rhombohedral TbH₂Br (R3̄m, #166); r2SCAN+rVV10; one-dimensional rms displacement of Tb atoms at 0 K: 0.032 Å; one-dimensional rms displacement of H atoms at 0 K: 0.135 Å; one-dimensional rms displacement of Br atoms at 0 K: 0.044 Å
zircon-type cerium(IV) orthosilicate; r2SCAN meta-GGA; one-dimensional rms displacement of Ce atoms at 0 K: 0.030 Å; one-dimensional rms displacement of Si atoms at 0 K: 0.040 Å; one-dimensional rms displacement of O atoms at 0 K: 0.058 Å
cubic CrCs₂F₆ (Fm3̄m, #225); r2SCAN+U; one-dimensional rms displacement of Cs atoms at 0 K: 0.050 Å; one-dimensional rms displacement of Cr atoms at 0 K: 0.048 Å; one-dimensional rms displacement of F atoms at 0 K: 0.075 Å
SrLa2O4 (Fd-3m); r2SCAN meta-GGA; one-dimensional rms displacement of Sr atoms at 0 K: 0.041 Å; one-dimensional rms displacement of La atoms at 0 K: 0.034 Å; one-dimensional rms displacement of O atoms at 0 K: 0.062 Å
monoclinic Ag₃As₂O₈ (P2₁/c, #14); r2SCAN meta-GGA; one-dimensional rms displacement of Ag atoms at 0 K: 0.042 Å; one-dimensional rms displacement of As atoms at 0 K: 0.038 Å; one-dimensional rms displacement of O atoms at 0 K: 0.063 Å
monoclinic Ga₂Sr₂SiO₇ (P2₁, #4); r2SCAN meta-GGA; one-dimensional rms displacement of Sr atoms at 0 K: 0.041 Å; one-dimensional rms displacement of Ga atoms at 0 K: 0.038 Å; one-dimensional rms displacement of Si atoms at 0 K: 0.042 Å; one-dimensional rms displacement of O atoms at 0 K: 0.058 Å
monoclinic manganese(II) phosphate fluoride (C2/c, #15); r2SCAN+U; one-dimensional rms displacement of Mn atoms at 0 K: 0.046 Å; one-dimensional rms displacement of P atoms at 0 K: 0.040 Å; one-dimensional rms displacement of O atoms at 0 K: 0.059 Å; one-dimensional rms displacement of F atoms at 0 K: 0.070 Å
hexagonal CuSr (P6₃/mmc, #194); r2SCAN+rVV10; one-dimensional rms displacement of Sr atoms at 0 K: 0.048 Å; one-dimensional rms displacement of Cu atoms at 0 K: 0.050 Å